DFT results

compound, space group, system, method, remark, result
ordered Si0.5Ge0.5, P3m1, "(11-20) face, 4.0 Å film with H-terminated surfaces", rev-vdW-DF2, doubtful: it includes the strain energy of another functional's geometry, E_surf with the bulk solid and H2 molecules as reference states 0.343 J m⁻²
ordered AlP0.5As0.5, Pmn21, "(110) face, d_slab = 3.4 Å", GGA-PBEsol, -, surface energy per unit area 0.7 J m⁻²
HfZrCN, P21/m, -, SevenNet-0 (machine-learned potential), -, E_form -1.4 eV/atom
Sb2SSeTe, R3m, -, PBE+D3(BJ), -, directionally averaged hole effective mass (harmonic mean) 0.192 m_e